Calculations on B-doped Si(001) with +3% applied strain in Sb ambient (Δμ_Sb = −0.12 eV) with r2SCAN yield a surface energy per unit area of 0.397 J/m^2, a chemical-potential margin to the nearest phase boundary of 0.97 eV and an E$_{segr}$ of 0.221 eV.